Formula, Symmetry, Method, Result
Mo5Ge3, "I4/mcm, #140", r2SCAN, absorption cross section per unit volume of a small sphere in water from 400 to 700 nm 10 μm²/μm³; absorption cross section per unit volume of a small sphere in water from 700 to 1350 nm 4.1 μm²/μm³
Sc4P3, "I-43d, #220", r2SCAN, unscreened Drude plasma frequency ħω_p 2.64 eV; lowest bulk plasmon energy 17.58 eV; solar absorptance αs (opaque) 53 %; visible light transmittance of a 10 nm film 41 %; average interband contribution to Im(ε) in the 800–2500 nm range 21
MgOs3B4, "Cmcm, #63", r2SCAN, mean Bader atomic volume of magnesium 5.1 Å³; mean Bader atomic volume of osmium 16.3 Å³; mean Bader atomic volume of boron 7.5 Å³
Rb2USCl5, "I4mm, #107", r2SCAN+U, enthalpy of formation -2.0 eV atom⁻¹